Simulation summary

intermetallic PtCu3Al4 (No. 229) was studied in r2SCAN meta-GGA, where its 589 nm reflectivity equals 65.22 %, its refractive index at a wavelength of 589 nm equals 3.341, its optical extinction coefficient at a wavelength of 589 nm equals 4.424 and its optical extinction coefficient at a wavelength of 193 nm equals 1.937.
Si substituting for Al (10-fold site) in ScV4Al8 (I4/mmm) (1 in 16) was studied in DFT (PBEsol) (remark: doubtful: it relaxed to a cell whose proportions differ from the given one's by over 8%), where its density of electronic states g(E) within roughly 0.4 eV on either side of the Fermi level equals 0.680 states/eV per atom.
Within HSEsol, the (11-20) surface of SrTiSb2 (strontium titanium antimonide) (No. 166) (8.2 Å thick film) is found to have a computed minimum direct energy gap of 0.487 eV.
Within r2SCAN meta-GGA, Fe substituting for Ti in Ti3Sn (Pm-3m) (1 in 24) is found to have an energy of substitution of -0.10 eV.
Within HISS+SOC, the (010) surface of PdAu4Al (Amm2) (6.0 Å film) (remark: doubtful) is found to have a work function Φ of 4.78 eV.
Ga substituting for Sb in SrZn3Sb3 (R-3) (1 in 12) was studied in HSE06 hybrid DFT, where its density of electronic states g(E) within roughly 0.4 eV on either side of the Fermi level equals 0.224 states/eV per atom.
Within DFT (PBEsol), rhenium at the aluminum position in AgAlO2 (silver aluminum oxide) (No. 194) (substitution level 1/8) is found to have an energy of substitution of 6.77 eV.
Nb6WAl (Pm-3) was studied in r2SCAN meta-GGA, where its density of electronic states g(E) within roughly 0.4 eV on either side of the Fermi level equals 0.794 states/eV per atom.